Computed values

We ran PBEsol on tetragonal ZrHfO4 (space group I-4m2, No. 119) (ε_biax = +3% in the (001) plane) and found that its strain component in the direction normal to (001) is -3.475 %.
We ran PBE on sellaite (MgF2) (ε_biax = +1.5% in the (001) plane) and found that its strain component in the direction normal to (001) is -0.864 %.
We ran r2SCAN on LuNi2Si2 (space group I4/mmm) (-1% biaxial strain in the (001) plane) and found that its strain component in the direction normal to (001) is 0.909 %.
When tetragonal B7N6P (space group I-4m2, No. 119) (ε_biax = +1.5% in the (001) plane) is calculated with PBEsol, the strain component in the direction normal to (001) is -0.913 %.